First-principles data

LiPd2Sn (No. 225), copper replacing palladium, 1 in 16 / AM05 (remark: doubtful: it includes the strain energy of another functional's geometry) / substitution energy 1.03 eV